Computed values

Task: estimate the PBEsol result for HgCd7S8 [Cm].
Answer: shortest Hg–neighbor distance in the first coordination shell 2.546 Å and maximum distance from Hg to its first-shell neighbors 2.550 Å

Q: What does PBE give for Pb2Hg2SeTe3 [Cm]?
A: The shortest Hg–neighbor distance in the first coordination shell is 2.713 Å and the maximum distance from Hg to its first-shell neighbors is 2.921 Å.